Computed values

crystal, symmetry, case, theory, calculated bandgap energy [eV], measured
Zr2SrPbO6, "Cmmm, no. 65", using the BaSrZr2O6 cell parameters, PBE0@PBE, 5.09, -
TaSbO5, "Cmcm, no. 63", -, revPBE, 1.94, -
GeSiN2O, "Cm, no. 8", under biaxial strain of +3% in the (001) plane, HSE06@PBE, 4.97, -
alpha-LiAlO2, R-3m, -2.4% biaxial strain in the (0001) plane, LDA, 6.97, -
Ru7Nb4Ta3, "P4mm, no. 99", under biaxial strain of +1.5% in the (001) plane, PBE, 0.00, -
Pb3S2Te, "I4/mmm, no. 139", [001] axis strained uniaxially by -0.5%, HSEsol, 0.32, -
Mg4S2SeTe, P3m1, -, PBE, 1.33, -
m-HfO2, -, [010] axis strained uniaxially by -3%, PBE, 4.19, "unstrained HfO2 (monoclinic, P21/c): band gap = 5.7 eV"
Bi2Te3, -, 2D form, PBEsol, 0.95, -
TaTiC2, "Pmmn, no. 59", strained +3% in shear between [001] and [100], PBEsol, 0.00, -
AlGa2As2Sb, "Imm2, no. 44", [100] axis strained uniaxially by -0.75%, HSE06@PBE, 1.09, -
NbAsO5, "P4/nmm, no. 129", -, PBE0@PBE, 5.97, -